Simulation summary

Hg3Cd3SeTe5 (P3m1)
functional: PET-OMat-S (machine-learned potential)
lowest zone-center optical phonon frequency (negative if imaginary): 16.08 cm^-1